{"formula": "rhombohedral TaNbMo₂C₃", "sg": "R3m", "case": "neutral carbon vacancy defect (Vac(C)) (next to 3 Mo and 3 Nb), supercell size: 28 atoms, reference: pure elements", "xc": "PBEsol", "formation energy [eV]": -0.23}